{"compound": "beta-Ga2O3 (101) twin GB", "method": "DFT (r2SCAN)", "remark": "not checked against measurements", "work of separation [J m⁻²]": 2.96}